Simulation summary

We ran HSE06 on r2SCAN geometries on an O atom (bonded to 3 In and 1 Ga at 1.84 to 2.34 Å) in amorphous InGaZnO_x (In/Ga/Zn molar ratio 2/2/1) (defect-free, melt-quenched sample 7) (remark: such values missed their lab check; a learned potential made the glass) and found that its ¹⁷O quadrupolar coupling constant C_Q is -2.46 MHz.
We ran LAK on r2SCAN geometries on an O atom (bonded to 1 In, 1 Ga and 1 Zn; 3.07 Å from the defect) at an O vacancy holding two H (charge +2; as one H on metal and a hydroxyl; the missing O was bonded to 2 In and 1 Ga; nearest metals Ga at 1.7 Å, In at 2.0 Å, In at 2.3 Å, In at 3.6 Å and Zn at 4.6 Å) in InGaZnO$_{4}$ in a low-density amorphous state at 4.75 g/cm³ (remark: such values missed their lab check; a learned potential made the glass) and found that its ¹⁷O quadrupolar coupling constant C_Q is 4.74 MHz.